Simulation summary

Formula, Case, Method, Remark, Initial-state chemical shift of the O 1s binding energy from its mean in the defect-free film [eV], Initial-state O 1s core-level shift (CLS) from the same atom's binding energy in the pristine structure [eV]
InGaZnO₄ quenched into the amorphous state at 270 K ps⁻¹, "O atom (bonded to 1 In, 1 Ga and 2 Zn; 2.50 Å from the defect) at interstitial H (charge -1; as H on metal; nearest metals In at 1.8 Å, Zn at 2.1 Å, In at 2.8 Å, Ga at 3.1 Å and Zn at 3.3 Å)", DFT-r2SCAN, "not checked against measurements; a learned potential made the glass; usually not the lowest form at this charge; includes a lasting rearrangement of the glass; without the cell's charged background, about 0.2 eV higher per unit of positive charge; with the core hole its sign may differ", 0.31, -0.05